## Nb3Al (P4/mmm)
r2SCAN results
remark: doubtful
average band velocity magnitude at E_F: 3.497 10⁵ m/s

## Au2 Cu1 (Cmcm, orthorhombic)
rMS-RPBEl results
remark: doubtful: it includes the strain energy of another functional's geometry
formation energy: -0.05 eV per atom

## F6 Pb1 Rb1 Rh1 (F-43m, cubic), pressurized to 4 GPa
HSEsol results
calculated E_gap: 4.13 eV

## Br5 Cl1 Cs2 Zr1 (I4mm, tetragonal)
M11-L results
calculated direct band gap: 3.138 eV

## ordered Ga0.8Al0.2P0.6As0.4 (Imm2, orthorhombic)
GFN1-xTB (tight binding) results
θ_D^el: 348.0 K

## Cr1 N4 Ti1 W2 (P3m1, trigonal), ε_biax = -2.4% in the (0001) plane
r2SCAN results
strain along the (0001) plane normal: 1.100 %

## Co3 Rh2 (I4/mmm, tetragonal), pressurized to 6 GPa
PBEsol+DMFT results
highest long-lived on-site d-electron moment in the paramagnetic (PM) phase: 0.874 Bohr magnetons
largest instantaneous d-shell magnetic moment: 1.646 Bohr magnetons
quasiparticle mass renormalisation: 2.135

## ordered Cd0.75Zn0.25Se (C2/m, monoclinic)
r2SCAN results
average volume per atom: 22.2 A^3/atom

## ZnS (P3m1)
LDA results
calculated direct band gap: 1.891 eV
expt.: ZnS (zinc blende, F-43m): band gap = 3.7 eV

## Bi3 In1 S6 (R3m, rhombohedral), pressurized to 1.5 GPa
HSE06+D3 results
calculated E_gap: 1.37 eV

## SnTe2 (P63mc), -3% uniaxial strain along [0001]
r2SCAN+rVV10 results
remark: doubtful
D(E) averaged from about 0.2 eV below to about 0.2 eV above E_F: 0.351 states/eV per atom

## Ir1 Sb1 (F-43m, cubic)
r2SCAN+SOC results
average volume per atom: 25.4 A^3/atom

## Mg3Zn3P4 (P-43m)
r2SCAN results
electron effective mass m*: 0.50 mₑ

## chalcopyrite MgSiP2, [110] axis strained by -4.5%, remaining dimensions unchanged
B1WC results
calculated E_gap: 2.00 eV
expt.: unstrained MgSiP2 (chalcopyrite, I-42d): band gap = 2.03 eV

## Ba3 O7 Sn2 (Cmmm, orthorhombic), ε_biax = -2.4% in the (100) plane
r2SCAN results
calculated E_gap: 2.66 eV

## Co4Pd (I4/mmm), +1.5% biaxial strain in the (100) plane
rev-vdW-DF2 results
magnetization M: 1.39 μB per atom

## Ta2Sb2SO (P-1)
WC results
D(E) averaged from about 0.4 eV below to about 0.4 eV above E_F: 0.462 states/eV per atom

## Pd1 Sn4 (Ccce, orthorhombic), uniaxial strain ∥ [100]: +1%
r2SCAN results
ΔE vs. the undeformed cell: 0.740 meV atom⁻¹
longitudinal stress in uniaxial tension (+) or compression (−): 0.867 GPa

## ordered Mg0.5Cd0.25Zn0.25S (P3m1, trigonal), ε_biax = +1.2% in the (0001) plane
MACE-MPA-0 (machine-learned potential) results
ΔE vs. the undeformed cell: 2.057 meV atom⁻¹
mean in-plane stress σ_∥ (positive = tensile): 1.167 GPa

## Al5 Co2 Ni2 Rh1 (Amm2, orthorhombic)
r2SCAN results
remark: doubtful: it includes the strain energy of another functional's geometry
formation energy: -0.68 eV per atom

## Mo2S3 (P21/m), +0.75% biaxial strain in the (001) plane
GFN1-xTB (tight binding) results
remark: doubtful: it relaxed to a cell whose proportions differ from the given one's by over 8%
D(E) averaged from about 0.2 eV below to about 0.2 eV above E_F: 0.276 states/eV per atom
ΔE vs. the undeformed cell: 0.995 meV atom⁻¹
mean in-plane stress σ_∥ (positive = tensile): 1.144 GPa

## Ni7 Pt1 (P-6m2, hexagonal)
LDA results
stiffness matrix element C13: 173.5 GPa
stiffness matrix element C33: 417.3 GPa
stiffness matrix element C44: 63.90 GPa
highest spin magnetic moment among all atomic sites: 0.694 Bohr magnetons
MAE (positive for easy axis): 0.003 meV atom⁻¹
magneto-crystalline anisotropy energy (MAE) per volume (positive values favour an easy axis): 0.049 MJ/m³

## Ir2 La1 Y1 Zn1 (Pmmn, orthorhombic), pressurized to 1.5 GPa
PBEsol results
average volume per atom: 20.2 A^3/atom

## Cd2 O1 Se1 (P-4m2, tetragonal)
r2SCAN results
average volume per atom: 21.2 A^3/atom

## SiSn (P4122), +1.8% shear strain between [100] and [001]
PBEsol results
ΔE vs. the undeformed cell: 0.964 meV atom⁻¹
shear component of the stress tensor: 0.657 GPa

## Cu3 Mo2 (P4/nmm, tetragonal)
SCAN results
remark: doubtful: it includes the strain energy of another functional's geometry
formation energy: 0.20 eV per atom

## ilmenite NiTiO3 (R-3, rhombohedral), pressurized to 8 GPa
PBEsol+DMFT results
highest long-lived on-site d-electron moment in the paramagnetic (PM) phase: 1.828 Bohr magnetons
largest instantaneous d-shell magnetic moment: 1.881 Bohr magnetons

## ordered AlP0.625As0.375 (Amm2, orthorhombic), ordered Amm2 structure with 54% unlike-atom pairs
r2SCAN results
ΔE relative to the Amm2 ordered structure (38% unlike pairs): 0.295 meV atom⁻¹

## Fe1 Ga1 Ir1 Ni1 (F-43m, cubic)
HSE06 results
calculated E_gap: 0.00 eV

## zircon LuVO4, ε_biax = +1.5% in the (001) plane
HSE06 results
electron effective mass m*: 1.11 mₑ

## Br5 Cl1 Cr1 Cs2 (I4mm, tetragonal)
r2SCAN+SOC results
D(E) averaged from about 0.2 eV below to about 0.2 eV above E_F: 0.869 states/eV per atom
highest spin magnetic moment among all atomic sites: 2.859 Bohr magnetons
highest atom-resolved orbital moment m_L in absolute value: 0.022 Bohr magnetons

## Br1 Cl1 I1 Y1 (P-1, triclinic), uniaxial strain ∥ [010]: -0.5%
RS-DDH results
calculated E_gap: 4.19 eV